Crystal, Space group, Theory, Remark, Compression modulus [GPa]
tetragonal Ni2FeMn3, "P4/mmm, No. 123", DFT-PBEsol, doubtful: it relaxed to a cell whose proportions differ from the given one's by over 8%, 185